Calculations on hexagonal close-packed lutetium(0001) surface (10.9 Å film) with r²SCAN yield a calculated band gap of 0.00 eV. Experiment gives bulk Lu (P63/mmc) a band gap of 0 eV (a metal, no gap).
Calculations on MgCdIn4S8 (#216) with WC yield a calculated band gap of 1.32 eV.
With HSE06, we obtain for B2 TiZn (Pm-3m) a calculated band gap of 0.00 eV.
Calculations on Mn2GaAl(110) surface (#47) (13.0 Å film) with WC yield a calculated band gap of 0.00 eV.